Compound, Space group, Theory, Frequency of the lowest Γ-point optical mode (negative values denote imaginary frequencies) [cm^-1]
Si₄Ta₂TiW, Pmm2, PET-OMAD-S (machine-learned potential), 78.36